Simulation summary

H-covered 4H-SiC(000-1), neutral Ga atom on Si's site, 0.98 nm² cell by r²SCAN+rVV10 (remark: a state is metallic, and so sensitive to the k-mesh; charges from the smooth valence density) => Bader charge of the Ga atom (in the second atomic layer) 1.26 e, Bader charge of the Ga atom (in the fourth atomic layer) 1.27 e, Bader charge of the Ga atom (in the sixth atomic layer) 1.25 e
otherwise H-covered Ge(001)-2×1, reaction H2Se(g) → SeH* + H* (dissociative adsorption) at the two atoms of one dimer (bare Ge and bare Ge), 2.56 nm² cell by RPBE//r²SCAN+rVV10 (remark: r2SCAN+rVV10 missed its lab check on barriers) => ΔE‡ (from the adsorbed state) 0.15 eV, ΔE‡ measured from the infinitely separated reactants -0.12 eV, reverse reaction barrier 1.23 eV
reaction Ru(cod)(CO)3* + O* → Ru(cod)(CO)2* + CO2* on Ru(0001), cod: 1,5-cyclooctadiene by harmonic transition-state theory on optB88-vdW//rev-vdW-DF2 (remark: the same calculation in rev-vdW-DF2 missed its lab check on barriers; only an estimate, as no saddle converged) => 300 °C reverse rate constant per site at unit coverages, log10(k/s⁻¹) 5.8
bare Ir(111), F atom (bonded to S; F-S 1.67 Å; one of 2 alike) of intact adsorbed SF4, coverage 0.98 per nm² by PBEsol ΔSCF on r²SCAN+rVV10 geometries (remark: its lab check passed, but had no case like this; at best metastable, as a reacted form is lower) => binding energy of the F 1s photoemission line (zero at the Fermi level, calibrated using one measured line) 684.69 eV